| formula | case | functional | remark | log10 of the reverse rate coefficient in s⁻¹ per surface site at 300 °C, for unit coverages of the reacting species |
|---|---|---|---|---|
| loss of the cyclic CH₂CHCHCHCHCH ligand from adsorbed Rh(cyclo-CH₂CHCHCHCHCH) to the Rh(100) surface, leaving Rh* | - | harmonic transition-state theory on optB88-vdW//rev-vdW-DF2 | the same calculation in rev-vdW-DF2 missed its lab check on barriers | 8.4 |
| the reaction SiH4* + Cl* → SiH3* + HCl* on Ni/Si-terminated NiSi(111) precovered with 6.9 Cl per nm² | 1.16 nm² cell | harmonic transition-state theory on optB88-vdW//rev-vdW-DF2 | the same calculation in rev-vdW-DF2 missed its lab check on clean surfaces' barriers; the surface itself rearranges; DFT didn't follow the whole path | 0.0 |
| SiBr₄* → SiBr₃* + Br* on Mo(111) | - | harmonic transition-state theory on optB88-vdW//rev-vdW-DF2 | the same calculation in rev-vdW-DF2 missed its lab check on barriers; it probably has a faster way to split; no saddle, as the path falls straight to the products; a reactant or product has no intact minimum; further bonds break past the saddle | -22.9 |
| decomposition SiH₃SiH₂SiH₂* → SiH₃SiH₂* + SiH₂* on MoSi₂(110) (tetragonal, Mo/Si-terminated) | - | harmonic transition-state theory on r²SCAN+rVV10//rev-vdW-DF2 | the same calculation in rev-vdW-DF2 missed its lab check on barriers; an adsorbate has partly split | 6.3 |
| the reaction Ru(C2H5)Cp(CO)2* → RuCp(CO)2* + C2H5* on Ru(10-15) | - | harmonic transition-state theory on RPBE//rev-vdW-DF2 | an adsorbate's ring lies on the surface, and has nearly left its metal | -14.2 |